DFT results

compound; case; method; remark; result
Cu(100) bearing 0.5 ML of fourfold-hollow Cl in a centred (2×2) arrangement; "reaction Ru(tmm)(CO)3 → C7H5O3Ru* + H* (by C-H scission, on the surface's metal atoms; Ru(tmm)(CO)3 = tricarbonyl(trimethylenemethane)ruthenium), 1.01 nm² supercell"; rev-vdW-DF2//r2SCAN+rVV10; not checked against measurements; reaction energy before product desorption, relative to the separated reactants 1.99 eV
amorphous HfO2 with 6.7 OH per nm²; "reaction Hf(NMe2)4 → HfC8H24N4(H)* (in which the surface's O-H bond parts, with what it took from the surface in brackets; Hf(NMe2)4 = tetrakis(dimethylamido)hafnium) at a full inhibitor layer of phenylphosphonic acid (bound by PhPO3H2 + OH* → PC6H5O3* + H* + H2O; 3.3 per nm²), less one molecule per cell,, 1.19 nm² cell, gas at 10 Pa"; transition-state theory on r2SCAN+rVV10; "not checked against measurements; from a constrained structure, not a true saddle; one patch of a glass that a learned potential made; the top may be a constrained point on the way into the layer; with estimated vibrations"; "lg(A/s⁻¹) for the forward reaction of the adsorbed reactant, T = 250 °C 7.5; log10 of the surface reaction rate constant relative to the adsorbed state, k in s⁻¹, T = 250 °C 3.3"